Computed values

Compound & Space group & System & Functional & Cell volume per atom [Å³ per atom] \\
\hline
Cs3PSeS2 & Cm & Cm order with 67% unlike pairs & HSE06 & 37.2 \\
BaCrS2 & P4/nmm & +1.5% biaxial strain in the (001) plane & PBEsol & 23.5 \\